| Crystal | Symmetry | Functional | Result |
|---|---|---|---|
| SrLa2HfO6 | No. 146 | r²SCAN | magnitude of the Hf quadrupole coupling constant 548 MHz; highest-frequency Hf NQR line 117 MHz |
| NaSc(BH4)4 | No. 63 | r²SCAN | magnitude of the Sc quadrupole coupling constant 2.28 MHz; highest-frequency Sc NQR line 0.489 MHz |
| Cs2CuAsO4 | No. 11 | r²SCAN | magnitude of the As quadrupole coupling constant 49.1 MHz; highest-frequency As NQR line 27.3 MHz |
| CrCm2SbO7 | No. 74 | r2SCAN+U | magnitude of the Sb quadrupole coupling constant 156 MHz; highest-frequency Sb NQR line 46.2 MHz |
| CaLa2Mg3 | No. 123 | r²SCAN | magnitude of the La quadrupole coupling constant 5.69 MHz; highest-frequency La NQR line 1.22 MHz |
| Ca2Ni3AlSi4 | No. 115 | r²SCAN | magnitude of the Al quadrupole coupling constant 3.22 MHz; highest-frequency Al NQR line 0.965 MHz |
| La2Ir4InSb3 | No. 115 | r²SCAN | magnitude of the In quadrupole coupling constant 182 MHz; highest-frequency In NQR line 30.3 MHz |
| PdAuAl | No. 63 | r²SCAN | magnitude of the Al quadrupole coupling constant 1.80 MHz; highest-frequency Al NQR line 0.534 MHz |
| Hf2VAl | No. 123 | r²SCAN | magnitude of the V quadrupole coupling constant 4.05 MHz; highest-frequency V NQR line 0.868 MHz; V_zz(Al) -0.83 ×10²¹ V/m²; Al-site field-gradient asymmetry parameter 0.00; magnitude of the Al quadrupole coupling constant 2.95 MHz; highest-frequency Al NQR line 0.886 MHz |
| TlRh(SO4)2 | No. 12 | r²SCAN | magnitude of the S quadrupole coupling constant 4.30 MHz; highest-frequency S NQR line 2.17 MHz |
| ZrNiP | P63/mmc | r²SCAN | magnitude of the Ni quadrupole coupling constant 0.545 MHz; highest-frequency Ni NQR line 0.273 MHz; V_zz(P) 1.31 ×10²¹ V/m²; P-site field-gradient asymmetry parameter 0.00 |
| Ni2CoGe | No. 139 | r²SCAN | magnitude of the Ge quadrupole coupling constant 1.53 MHz; highest-frequency Ge NQR line 0.255 MHz |
| CsKPbO3 | No. 15 | r²SCAN | magnitude of the K quadrupole coupling constant 2.87 MHz; highest-frequency K NQR line 1.54 MHz; V_zz(Pb) -24.5 ×10²¹ V/m²; Pb-site field-gradient asymmetry parameter 0.86 |
| LuPuO4 | P4/mmm | r2SCAN+U | magnitude of the O quadrupole coupling constant 1.99 MHz; highest-frequency O NQR line 0.533 MHz |
| Na2Al(OH)4Cl | No. 129 | r²SCAN | magnitude of the Cl quadrupole coupling constant 2.75 MHz; highest-frequency Cl NQR line 1.37 MHz |
| MgTiRhIn | No. 99 | r²SCAN | magnitude of the Ti quadrupole coupling constant 14.8 MHz; highest-frequency Ti NQR line 3.16 MHz; V_zz(Rh) -0.57 ×10²¹ V/m²; Rh-site field-gradient asymmetry parameter 0.00; V_zz(In) -0.32 ×10²¹ V/m²; In-site field-gradient asymmetry parameter 0.00 |
| Th5Ge4As | No. 87 | r²SCAN | magnitude of the As quadrupole coupling constant 7.77 MHz; highest-frequency As NQR line 3.89 MHz |
| Ba4As2P | No. 122 | r2SCAN+rVV10 | magnitude of the As quadrupole coupling constant 14.9 MHz; highest-frequency As NQR line 7.49 MHz; V_zz(P) 0.81 ×10²¹ V/m²; P-site field-gradient asymmetry parameter 0.00 |
| HfZrNi2Cu2In2 | No. 115 | r²SCAN | magnitude of the Zr quadrupole coupling constant 1.50 MHz; highest-frequency Zr NQR line 0.450 MHz; V_zz(Ni) 0.25 ×10²¹ V/m²; Ni-site field-gradient asymmetry parameter 0.86; magnitude of the Ni quadrupole coupling constant 0.980 MHz; highest-frequency Ni NQR line 0.547 MHz |
| SrCaLaSbO6 | No. 2 | r²SCAN | magnitude of the Ca quadrupole coupling constant 3.51 MHz; highest-frequency Ca NQR line 0.733 MHz |
| K2LiVSe4 | No. 70 | r2SCAN+rVV10 | magnitude of the Li quadrupole coupling constant 0.050 MHz; highest-frequency Li NQR line 0.026 MHz; V_zz(V) -0.76 ×10²¹ V/m²; V-site field-gradient asymmetry parameter 0.56; magnitude of the V quadrupole coupling constant 0.958 MHz; highest-frequency V NQR line 0.199 MHz |
| Ba2InSbTe5 | No. 36 | r2SCAN+rVV10 | magnitude of the Sb quadrupole coupling constant 128 MHz; highest-frequency Sb NQR line 38.1 MHz |
| Cs2AlU3O12 | No. 166 | r²SCAN | magnitude of the Al quadrupole coupling constant 1.08 MHz; highest-frequency Al NQR line 0.324 MHz |
| Gd2CuO4 | Cmce | r²SCAN | magnitude of the Cu quadrupole coupling constant 15.5 MHz; highest-frequency Cu NQR line 7.74 MHz |